DFT results

Within HSE, monoclinic B48AuSi15 in Cm is found to have a computed width of the largest electronic gap close to E_F of 1.433 eV and a computed energy of the lowest unoccupied state relative to the highest occupied state of 0.000 eV.